DFT results

Crystal	Space group	System	Theory	Remark	Result
MgHfTi2O7	C2	-	GW (G₀W₀@PBEsol)	-	theoretical widest gap near the Fermi level 6.199 eV; theoretical gap between filled and empty levels 6.199 eV
Ag3BrI2	Cm	neutral interstitial O (O_i), 30 atoms per supercell	mBEEF	-	theoretical widest gap near the Fermi level 1.842 eV; theoretical gap between filled and empty levels 1.842 eV
bismuth oxyselenide (Bi2O2Se)	I4/mmm	Ga on the Bi site (GaBi), 10% Ga substitution	HSE06	-	theoretical widest gap near the Fermi level 1.328 eV; theoretical gap between filled and empty levels 1.328 eV
KAcCl4	P4/mmm	Na on the K site (NaK), 25% Na substitution	r²SCAN+D3(BJ)-ATM+SOC	-	theoretical widest gap near the Fermi level 5.052 eV; theoretical gap between filled and empty levels 5.052 eV
ZnGePAs	I212121	S substituting for P, 1 in 8	HSE06	-	theoretical widest gap near the Fermi level 0.993 eV; theoretical gap between filled and empty levels 0.000 eV
H4CdCN2OCl2	P-1	-	revM06	-	theoretical widest gap near the Fermi level 6.826 eV; theoretical gap between filled and empty levels 6.826 eV
CaSn2O5	Cmcm	-	HLE17	-	theoretical widest gap near the Fermi level 2.242 eV; theoretical gap between filled and empty levels 2.242 eV
CaSe2O5	C2/c	neutral Cu interstitial, 32-atom cell	PBEsol	doubtful	theoretical widest gap near the Fermi level 0.728 eV
nickel germanate (Ni2GeO4)	I4_1/amd	Fe on the Ni site (FeNi), substituted fraction x = 1/8	HSE06	doubtful	theoretical widest gap near the Fermi level 1.938 eV
thortveitite-type indium disilicate	-	Bi on the In site (BiIn), substituted fraction x = 1/6	AK13	-	theoretical widest gap near the Fermi level 4.218 eV; theoretical gap between filled and empty levels 4.218 eV
MgZn5S5Se	P3m1	-	HISS	-	theoretical widest gap near the Fermi level 3.183 eV; theoretical gap between filled and empty levels 3.183 eV
MgHgSe2	P1	neutral Se vacancy (site 2 of 4), 32-atom cell	evGW0@r²SCAN	-	theoretical widest gap near the Fermi level 2.049 eV; theoretical gap between filled and empty levels 2.049 eV